First-principles data

Crystal; System; Functional; Remark; Result
ferroelectric orthorhombic HfO2; La replacing Hf (LaHf), charge +2, spin 3/2, about C1 symmetry, nucleus: Hf with 7 O at 2.01 to 2.21 Å, 2.19 Å from the atom with the most spin; DFT-HSE06; "a lower, rearranged state exists; the ground state is unsure; the defect's images may have set the spin's place; the electron may be partly the host's own"; "spin-up minus spin-down electron count in the atom's Voronoi cell -0.024 electrons; PAW-sphere s spin population of the atom -0.001 electrons; integrated p spin density inside the atomic PAW sphere -0.001 electrons; d contribution to the site's PAW-sphere spin magnetisation -0.023 electrons"
polar orthorhombic ZrO2 (space group Pca2_1) with 6.25% of the cations replaced by La and 3.12% of the anions replaced by Cl; stress-free, one quasi-random Zr30La2O62Cl2 cell, lowest unconstrained path found for polarization reversal in 32 formula units; HSE06 on r2SCAN+rVV10 geometries; "not checked against measurements; the saddle is unconfirmed"; switching barrier E_b 58.7 meV per formula unit
subsurface interstitial C under the ferromagnetic Co(0001) surface; 2.1 C atoms/nm², most stable site up to 2.15 Å deep; r2SCAN+rVV10 on rescaled rev-vdW-DF2 geometries; the same calculation in rev-vdW-DF2 missed its lab check on pure metals; "E_abs (C reference: CH4(g) − 2 H2(g), exothermic if < 0) 2.59 eV; ΔE relative to on-surface C 0.06 eV"
C2H6* → C2H5* + H* over the clean Al-terminated D023-ZrAl3(110) surface; -; rev-vdW-DF2; not checked against measurements; ΔE_rxn (species adsorbed separately) 0.17 eV